First-principles data

Crystal	System	Theory	Remark	net atomic charge on the attacked Si (Bader) [e]	QTAIM charge of the leaving O atom [e]	net Bader charge on the reacting molecule's attacking H [e]	Partial charge (Bader) on the transferred H [e]
amorphous SiO2 (low density)	reaction Si-O + H2 → Si-H + H-O of one molecule with one Si-O bond, pre-reaction complex at one 1.62 Å bond chosen for a low-energy transition state, attacked Si bonded to 4 O, leaving O bonded to 2 Si, Si–O–Si angle 129°	r2SCAN+rVV10	the glass is a bond-switching model	3.26	-1.63	0.00	0.00